DFT results

With PBEsol, we obtain for Ag4Hf2S4TeSe (space group Cm) (remark: doubtful) a hole mass (harmonic mean over directions) of 0.435 m_e. With r²SCAN, we obtain for Zr6MoWN12 (space group Cm) a hole mass (harmonic mean over directions) of 1.714 m_e and an energy of mixing from Zr3WN6 and Zr3MoN6 in the Cmc21 structure of 0.083 meV/atom. Calculations on SnPbGeBr6 (space group P312) with LDA yield a hole mass (harmonic mean over directions) of 0.693 m_e and an energy of mixing from Pb2GeBr6 and Sn2GeBr6 in the P-31m structure of 0.158 meV/atom. With HISS, we obtain for KInO2 (space group P6_3/mmc) (remark: doubtful) a hole mass (harmonic mean over directions) of 1.599 m_e. With r²SCAN+D3(BJ), we obtain for a two-dimensional (2D) nanosheet of 1T-CaI2 (1L) a hole mass (harmonic mean over directions) of 0.593 m_e. With rSCAN, we obtain for VTeI (space group P21/m) a hole mass (harmonic mean over directions) of 1.114 m_e and a largest spin moment on one atom of 2.119 μB. Calculations on BiInF6 (space group R-3) with PBEsol yield a hole mass (harmonic mean over directions) of 1.230 m_e, a shear modulus (Hill average) of 12.71 GPa, a Young's modulus (Hill average) of 25.01 GPa, an elastic constant C11 of 22.80 GPa and an elastic constant C12 of -10.69 GPa. With rVV10, we obtain for a two-dimensional (2D) nanosheet of Sn2O3 (space group R-3) (1L) a hole mass (harmonic mean over directions) of 1.169 m_e. Calculations on Hf2SnS5Se (space group Cm) with r²SCAN+D3(BJ) (remark: doubtful) yield a hole mass (harmonic mean over directions) of 0.514 m_e. With r²SCAN, we obtain for CaY2O4 (space group Cmcm) (remark: doubtful) a hole mass (harmonic mean over directions) of 1.365 m_e. With LDA, we obtain for MgZn4SeS4 (space group Cm) a hole mass (harmonic mean over directions) of 0.391 m_e. With PBEsol, we obtain for Zn7S3Se4 (space group Imm2) a hole mass (harmonic mean over directions) of 0.302 m_e. With PBEsol, we obtain for Mg2ZnN2 (space group C2/m) (remark: doubtful) a hole mass (harmonic mean over directions) of 0.377 m_e. With MS1, we obtain for SrAgSbSe3 (space group P2_1/m) a hole mass (harmonic mean over directions) of 0.859 m_e. With r²SCAN, we obtain for BeHg2ZnSeTe3 (space group Pm) (remark: doubtful) a hole mass (harmonic mean over directions) of 0.194 m_e. Calculations on LaPbSbO6 (space group P312) with HISS (remark: doubtful) yield a hole mass (harmonic mean over directions) of 2.130 m_e. With rev-vdW-DF2, we obtain for a two-dimensional (2D) nanosheet of SnGeS2Se2 (space group Cm) (1L) a hole mass (harmonic mean over directions) of 0.628 m_e. With r²SCAN+D3(BJ)-ATM, we obtain for a two-dimensional (2D) nanosheet of PdSe6I2 (space group P-1) (1L) a hole mass (harmonic mean over directions) of 1.044 m_e. Calculations on NaO (space group P6_3/mmc) with PBEsol (remark: doubtful) yield a hole mass (harmonic mean over directions) of 1.948 m_e. With TM, we obtain for Ga2BP3 (space group P3m1) a hole mass (harmonic mean over directions) of 0.253 m_e. With PBEsol, we obtain for Mg2Zn3S4Se (space group I-4m2) (remark: doubtful) a hole mass (harmonic mean over directions) of 0.467 m_e. With rVV10, we obtain for Sc2Sb2SeS5 (space group Pm) a hole mass (harmonic mean over directions) of 0.632 m_e, a shear modulus (Hill average) of 17.55 GPa, a Young's modulus (Hill average) of 45.47 GPa, a highest zone-centre vibration of the computed cell of 299.6 cm⁻¹, an energy of mixing from ScSbSe3 and ScSbS3 in the P21/m structure of -0.310 meV/atom and a Poisson's ratio (Hill average) of 0.295. Calculations on a sheet of PdN2O6 (space group P21/c) (1 layer) with rVV10 yield a hole mass (harmonic mean over directions) of 3.421 m_e. Calculations on AlAsSiS (space group P3m1) with LDA yield a hole mass (harmonic mean over directions) of 0.514 m_e.